Calculated properties

| crystal | symmetry | case | functional | d(F–Al) for the 2 closest Al neighboring F or its starting site [angstrom] | k$_{stretch}$(F–Al) for the 2 nearest Al neighbouring F or its starting site [eV/Å²] | F–Al distance (3rd to 4th nearest Al among the neighbors of F and of its initial site) [angstrom] | stretching constant k(F–Al) for the 3rd–4th nearest Al among atoms neighboring F or its starting site [eV/Å²] |
|---|---|---|---|---|---|---|---|
| zinc-blende AlAs | F-43m | F on As's site, neutral, F relaxed off the site, like an interstitial beside a vacancy | PBEsol | 1.88 | 3.4 | 3.16 | 0.2 |